Calculated properties

Within DD-r2SCAN, Ta_Hf in polar orthorhombic HfO2 (Pca2_1) (total magnetic moment 1 μB for q = -4 and 0 μB for q = -5) (remark: an unsure charge correction; such values missed their lab check) is found to have a Franck–Condon energy EFC in final charge state -4, from the ground-state geometry of initial charge state -5 of 0.79 eV, a Huang–Rhys factor in charge state -4, starting from the geometry of charge state -5 of 24, an effective phonon energy at charge -4, -4/-5 configuration coordinate of 24 meV, a Franck–Condon energy EFC in final charge state -5, from the ground-state geometry of initial charge state -4 of 0.76 eV, a Huang–Rhys factor in charge state -5, starting from the geometry of charge state -4 of 22 and an effective phonon energy at charge -5, -4/-5 configuration coordinate of 25 meV. the gas-phase EI fragmentation pathway HfOBr + e⁻ → HfO + Br⁺ + 2e⁻ was studied in ωB97M-V//ωB97X-D3(BJ) (remark: not checked against measurements), where its Eth (thermochemical, 0 K) equals 15.14 eV. the gas-phase dissociation ZrCl4(OMe2) → ZrCl3(OMe2) + Cl was studied in B2GP-PLYP-D3(BJ)//ωB97X-D3(BJ) (remark: not checked against measurements), where its bond strength (BDE, 0 K) equals 4.78 eV. Within HSE06 + transition-state theory with a kT/h prefactor, Si dangling bond back-bonded to two Si and one O near the interface of the HfO2/SiO2/Si(001) stack (0.5 Å into the Si from interface 4, the lower (001) face of Si against SiO2, total charge +1, reaction: Si-F → bare Si + F in a nearby bond) (remark: one path at one site in one model; not checked against measurements) is found to have a log10 of the reverse rate per second (at 125 °C) of -1.8 and a log10 of the reverse rate per second (at 400 °C) of 4.5. When Ta2C (P-3m1) is measured, the formation enthalpy is -197.5 kJ/mol (298 K). α-Ta2C (P-3m1) was studied in optB88-vdW//rev-vdW-DF2 (remark: not checked against measurements), where its enthalpy of formation equals -0.62 eV per atom. Within DFT (r2SCAN), an O atom (bonded to 2 Ga and 1 Zn; 3.74 Å from the defect) at interstitial H (charge +1; as a hydroxyl; nearest metals Ga at 2.3 Å, Ga at 2.4 Å, Zn at 2.4 Å, Ga at 2.7 Å and Ga at 2.8 Å) in amorphous gallium zinc oxide with an atomic Ga:Zn ratio of 5:1 (remark: not checked against measurements; a learned potential made the glass; without the cell's charged background, about 0.2 eV higher per unit of positive charge; with the core hole its sign may differ) is found to have an initial-state O 1s core-level binding energy shift relative to the O average in the defect-free film of 0.47 eV and an initial-state oxygen 1s core-electron binding energy minus that of the same atom without the defect of 0.11 eV. Within DFT (r2SCAN), an O atom (neighbours In at 2.10 Å (which has 5 O), In at 2.18 Å (5 O), In at 2.18 Å (5 O), In at 2.52 Å (6 O); 2.43 Å from the defect) at an O vacancy holding two H (charge 0; as two H on metals; the missing O was bonded to 3 In; nearest metals In at 1.9 Å, In at 2.2 Å, In at 2.3 Å, Zn at 2.9 Å and Zn at 3.2 Å) in amorphous mixed oxide of indium, gallium and zinc in the atomic proportions 4:2:3 (remark: such values missed their lab check; a learned potential made the glass) is found to have a NQCC C_Q for ¹⁷O of 2.26 MHz and a quadrupolar asymmetry parameter ηQ of 0.66. Within HSE06-D3(BJ)//r2SCAN+rVV10 with a ωB97M-V cluster correction, the reaction CH3* + H* → CH4(g) (recombinative desorption) at two bonded surface atoms (Ge-CH3 and Ge-H) on otherwise H-covered Si(110) (1.25 nm² cell) (remark: r2SCAN+rVV10 missed its lab check on barriers) is found to have a barrier height with respect to the start of the path of 2.91 eV and a ΔE‡_rev (adsorbed products) of 1.90 eV.